Simulation summary

formula & symmetry & system & functional & remark & result \\
\hline
Lu$_3$AlO$_6$ & R$\bar{3}$ & neutral Lu$_{i}$ defect, 40-atom cell & DFT (PBEsol) & - & net spin magnetic moment per cell 1 Bohr magnetons; maximum local spin moment 0.109 Bohr magnetons \\
Mn2Pt9Pd & P4/mmm & neutral Pt vacancy (site 1 of 4), 48-atom cell & BEEF-vdW & doubtful & net spin magnetic moment per cell 37.38 Bohr magnetons \\